DFT results

| Formula | Space group | System | Method | Result | experiment |
|---|---|---|---|---|---|
| Ni7Os6Be16 | Fm-3m | no spin | r²SCAN | volume per atom 9.5 Å3/atom | - |
| Na1 P2 Pt1 Rb1 | Cmcm | - | GGA-PBE | volume per atom 24.9 Å3/atom | - |
| Li7Fe2O9 | P1 | - | r2SCAN+U | calculated density 3.42 g/cm3 | - |
| (H₃O)Na₃(SO₄)₂·H₂O | P1 | - | r²SCAN | volume per atom 12.9 Å3/atom | - |
| Mn1 Rh2 Se3 Te1 | R3̄m | - | r2SCAN+rVV10 | total magnetic moment per atom 0.00 μB per atom | - |
| SrMoSiO5 | C2/c | - | r2SCAN+U | volume per atom 12.8 Å3/atom | - |
| PbF₄ (lead tetrafluoride) | I4/mmm | spin-unpolarized | r²SCAN | calculated density 6.40 g/cm3; cohesion energy 3.31 eV per atom | PbF4 (I4/mmm): cohesive energy = 3.02 eV per atom (heats of formation); PbF4 (tetragonal, I4/mmm): density = 6.7 g/cm³ (298 K) |
| C1 Cl1 O3 Tl3 | P6₃/mmc | - | r2SCAN+rVV10 | volume per atom 21.0 Å3/atom | - |